Simulation summary

3R-molybdenum disulfide (space group R3m), sulfur-site chlorine (Cl(S)), site 3a, first coordination shell 3 × Mo, average site–Mo distance 2.40 Å; DD-RSH-CAM (remark: this method missed its lab check); (+/0) level relative to the valence band maximum 0.84 eV; (+/0) level's depth below the conduction band minimum 0.54 eV
wurtzite aluminum nitride (space group P6_3mc), aluminum-site molybdenum (Mo(Al)), most stable configuration of each charge state; DD-r2SCAN (remark: the spin is unsure; not checked against measurements); (0/-) level relative to the valence band maximum 4.74 eV; pressure coefficient of ε(0/-1) − EV 23 meV/GPa; pressure coefficient of the energy separation from the (0/-1) level up to the CBM 20 meV/GPa
ZnGaInO4 (space group P2/m), Tc substituting for Ga, ordered-cation model, N↑ − N↓ equivalent to 1 μB at q = +3 and 2 μB at q = +2; r2SCAN meta-GGA (remark: one charge would lose its carrier to a band; this method missed its lab check); (3+/2+) level relative to the valence band maximum -0.25 eV; (3+/2+) level's depth below the conduction band minimum 2.04 eV
C on Sb's site in free-standing monolayer antimonene (buckled honeycomb); r2SCAN+rVV10 (remark: such values missed their lab check); (+/0) level relative to the valence band maximum -0.34 eV; (+/0) level's depth below the conduction band minimum 1.84 eV; (+1/0) transition level referenced to vacuum -5.41 eV; (0/-) level relative to the valence band maximum 1.32 eV; (0/-) level's depth below the conduction band minimum 0.18 eV; (0/-1) transition level referenced to vacuum -3.75 eV
cuprite (cuprous oxide), copper-site phosphorus (P(Cu)); r2SCAN with HSE06 band edges (remark: spin-orbit coupling matters here, and is left out; the carriers probably lie mostly on the host's atoms); (+/-) level relative to the valence band maximum 0.88 eV; (+/-) level's depth below the conduction band minimum 1.15 eV
α-alumina (space group R-3c), carbon interstitial (C(i)); DD-RSH-CAM (remark: a lower state may be missing; the host's gap may be too wide; this method missed its lab check); (4+/2+) level relative to the valence band maximum 4.66 eV; (4+/2+) level's depth below the conduction band minimum 5.32 eV; (2+/0) level relative to the valence band maximum 5.96 eV; (2+/0) level's depth below the conduction band minimum 4.02 eV; (0/-) level relative to the valence band maximum 6.20 eV; (0/-) level's depth below the conduction band minimum 3.78 eV
wurtzite GaN (space group P63mc), interstitial W; HSE06 hybrid DFT (remark: a lower state may be missing; spin-orbit coupling matters here, and is left out; less sure for a partly filled d or f shell; an unsure finite-size correction; the host's gap may be too narrow; this method missed its lab check); (5+/4+) level relative to the valence band maximum 0.30 eV; (5+/4+) level's depth below the conduction band minimum 2.91 eV
ordered In0.125Al0.875N (space group Cm), aluminum-site beryllium (Be(Al)), atomically ordered alloy, substitution at the 4b Wyckoff site, 4 neighbouring N atoms, average site–N distance 1.89 Å; DD-RSH-CAM (remark: a lower state may be missing; this method missed its lab check); (+/0) level relative to the valence band maximum 0.12 eV; (+/0) level's depth below the conduction band minimum 5.11 eV; (0/-) level relative to the valence band maximum 1.69 eV; (0/-) level's depth below the conduction band minimum 3.53 eV
β-molybdenum disilicide (space group P6_222), chromium interstitial (Cr(i)); DD-RSH-CAM (remark: an unsure finite-size correction; a lower state may be missing; less sure for a partly filled d or f shell; a charge may not be stable; this method missed its lab check); (0/-) level relative to the valence band maximum 0.22 eV; (0/-) level's depth below the conduction band minimum 0.14 eV; (-/2-) level relative to the valence band maximum 0.26 eV; (-/2-) level's depth below the conduction band minimum 0.10 eV
single C-for-B substitution adjacent to adsorbed atomic hydrogen in a monolayer of hexagonal BN in vacuum; rev-vdW-DF2 (remark: one charge is never the lowest in HSE06 (negative U); such values missed their lab check); (+/0) level relative to the valence band maximum -1.10 eV; (+1/0) transition level referenced to vacuum -7.08 eV
c-silicon, germanium-vacancy complex (V(Si)–Ge(Si)), net magnetization 0 μB (q = 0), 1 μB (q = -1), metastable geometry for q = -1; r2SCAN meta-GGA (remark: the spin is unsure; this method missed its lab check); (0/-) level relative to the valence band maximum 0.52 eV; (0/-) level's depth below the conduction band minimum 0.25 eV
hafnium silicate (space group I4_1/amd), hafnium-site germanium (Ge(Hf)), most stable configuration of each charge state; HSEsol (remark: not checked against measurements); (+/0) level relative to the valence band maximum 0.46 eV; pressure coefficient of ε(+1/0) − EV -7 meV/GPa; pressure coefficient of the energy separation from the (+1/0) level up to the CBM 29 meV/GPa
Si2ON2 (space group Cmc21), Ir on Si's site; G0W0@r2SCAN + r2SCAN relaxation energies (remark: spin-orbit coupling matters here, and is left out; less sure for a partly filled d or f shell; the host's gap may be too narrow; not converged with the cell's size; not checked against measurements); (+/0) level relative to the valence band maximum 2.42 eV; (0/-) level relative to the valence band maximum 3.97 eV; (-/2-) level relative to the valence band maximum 4.82 eV
sulfur occupying one tungsten site in a single layer of 2H-WS2 in vacuum with both in-plane lattice constants expanded by 4%; dielectric-dependent range-separated hybrid r2SCAN (remark: such values missed their lab check); (0/-) level relative to the valence band maximum 1.59 eV; (0/-) level's depth below the conduction band minimum 0.32 eV; (0/-1) transition level referenced to vacuum -4.58 eV
Ag on Sn's site in free-standing monolayer 1T-SnS2; HSE06 hybrid DFT (remark: such values missed their lab check); (0/-) level relative to the valence band maximum 1.38 eV; (0/-) level's depth below the conduction band minimum 1.14 eV; (0/-1) transition level referenced to vacuum -6.06 eV; (-/2-) level relative to the valence band maximum 2.61 eV; (-/2-) level's depth below the conduction band minimum -0.09 eV; (-1/-2) transition level referenced to vacuum -4.83 eV
β-silicon nitride (space group P6_3/m), silicon-site antimony (Sb(Si)), net magnetization 1 μB (q = 0), 0 μB (q = -1), metastable geometry for q = 0; HISS (remark: it has rearranged away from the named sites; one charge is never the lowest (negative U); this method missed its lab check); (0/-) level relative to the valence band maximum 2.26 eV; (0/-) level's depth below the conduction band minimum 4.36 eV
Os adatom defect in free-standing monolayer MoTe2 (2H phase); HSE06 hybrid DFT (remark: the same atoms are lower as another defect; such values missed their lab check); (+/0) level relative to the valence band maximum 0.27 eV; (+/0) level's depth below the conduction band minimum 1.30 eV; (+1/0) transition level referenced to vacuum -4.95 eV; (0/-) level relative to the valence band maximum 1.34 eV; (0/-) level's depth below the conduction band minimum 0.23 eV; (0/-1) transition level referenced to vacuum -3.87 eV
m-zirconia, zirconium-site aluminum (Al(Zr)); r2SCAN with HSE06 band edges (remark: may be too deep; the host's gap may be too narrow; the carriers probably lie mostly on the host's atoms; this method missed its lab check); (+/-) level relative to the valence band maximum 1.14 eV; (+/-) level's depth below the conduction band minimum 4.07 eV
alpha-quartz silica, nitrogen interstitial (N(i)), most stable configuration of each charge state; HSE06 hybrid DFT (remark: not checked against measurements); (0/-) level relative to the valence band maximum 4.97 eV; pressure coefficient of ε(0/-1) − EV -126 meV/GPa; pressure coefficient of the energy separation from the (0/-1) level up to the CBM 231 meV/GPa
nitrogen substituting for oxygen in amorphous indium gallium oxide with In:Ga = 1:2, at an O site with original Ga–O bond lengths of 1.87, 1.88 and 2.04 Å; HSE06 hybrid DFT (remark: a learned potential made the glass; not checked against measurements, and a related check on crystals missed; one site in one model); (+/-) level relative to the valence band maximum 2.12 eV
interstitial Cu in a-C:H (36 at.% H), averaged over cells with only the lowest-energy site of each counted; PBEsol on r2SCAN geometries (remark: not checked against measurements; the glass is a bond-switching model); (+/0) level relative to the valence band maximum 0.64 eV; (0/-) level relative to the valence band maximum 1.91 eV
O2 group replacing one Se atom in a suspended 1T-ZrSe2 monolayer; dielectric-dependent range-separated hybrid r2SCAN (remark: the same atoms are lower as another defect; such values missed their lab check); (0/2-) level relative to the valence band maximum 0.95 eV; (0/2-) level's depth below the conduction band minimum 0.87 eV; (0/-2) transition level referenced to vacuum -5.55 eV
Ta3N5 (space group Cmcm), P on Ta's site, on the 8f site with 6 N neighbours at a mean 2.09 Å; r2SCAN with HSE06 band edges; (4+/3+) level relative to the valence band maximum 0.88 eV; (4+/3+) level's depth below the conduction band minimum 1.39 eV
CuAu-ordered GaAlAs2 (space group P-4m2), Cr on Ga's site, an ordered alloy; HSE06 hybrid DFT (remark: less sure for a partly filled d or f shell; a charge may not be stable; this method missed its lab check); (-/2-) level relative to the valence band maximum 1.79 eV; (-/2-) level's depth below the conduction band minimum 0.06 eV
tetragonal rutile tin dioxide, gold interstitial (Au(i)); r2SCAN with HSE06 band edges (remark: a lower state may be missing; spin-orbit coupling matters here, and is left out; less sure for a partly filled d or f shell; an unsure finite-size correction; the host's gap may be too narrow); (3+/2+) level relative to the valence band maximum 1.27 eV; (3+/2+) level's depth below the conduction band minimum 1.58 eV
cristobalite-like GeSe2 (space group I-42d), C on Se's site; r2SCAN+rVV10 with HSE06 band edges; (0/-) level relative to the valence band maximum 0.75 eV; (0/-) level's depth below the conduction band minimum 1.62 eV; (-/2-) level relative to the valence band maximum 1.48 eV; (-/2-) level's depth below the conduction band minimum 0.89 eV
o-hafnium oxide (space group Pca2_1), hafnium-site silicon (Si(Hf)), most stable configuration of each charge state; HSE06 hybrid DFT (remark: not checked against measurements); (+/0) level relative to the valence band maximum 0.98 eV; pressure coefficient of ε(+1/0) − EV -5 meV/GPa; pressure coefficient of the energy separation from the (+1/0) level up to the CBM 13 meV/GPa
zinc-blende CdS (space group F-43m), interstitial H; r2SCAN with HSE06 band edges (remark: a charge may not be stable); (+/-) level relative to the valence band maximum 2.04 eV; (+/-) level's depth below the conduction band minimum 0.06 eV
rutile TiO2 (space group P42/mnm), interstitial Mn; r2SCAN with HSE06 band edges (remark: a lower state may be missing; less sure for a partly filled d or f shell; a charge may not be stable; the host's gap is unsure); (6+/4+) level relative to the valence band maximum 0.29 eV; (6+/4+) level's depth below the conduction band minimum 3.08 eV
cubic boron phosphide, aluminum interstitial (Al(i)); r2SCAN with HSE06 band edges (remark: a lower state may be missing; may be too deep; a charge may not be stable; only probably shallow); (+/0) level relative to the valence band maximum 1.68 eV; (+/0) level's depth below the conduction band minimum 0.28 eV
zinc-blende aluminum phosphide (space group F-43m), aluminum-site tin (Sn(Al)); DD-RSH-CAM + a hydrogenic model with r2SCAN's band mass (remark: this method missed its lab check); (+/0) level relative to the valence band maximum 2.44 eV; (+/0) level's depth below the conduction band minimum 0.05 eV
cubic BAs (space group F-43m), As on B's site, in its lowest form at each charge; DD-r2SCAN (remark: not checked against measurements); (+/0) level relative to the valence band maximum 1.26 eV; pressure coefficient of ε(+1/0) − EV 1 meV/GPa; pressure coefficient of the energy separation from the (+1/0) level up to the CBM -8 meV/GPa